Simulation summary

CoRhF₆(11-20) surface in R-3, No. 148, 7.4 Å film by DFT-HSE06 (remark: doubtful: it includes the strain energy of another functional's geometry) => surface energy 0.39 J/m2
Cd₃S₂Te in P3m1, No. 156 by DFT-PBEsol => theoretical band gap 0.00 eV
CaF2 in Fm-3m, Bi substituting for Ca, 1 in 8 by r2SCAN+rVV10 => substitution energy 8.67 eV
HfZr₂AlC in Cmc2₁, No. 36 by PET-OMat-S (machine-learned potential) => volume 17.9 Å³/atom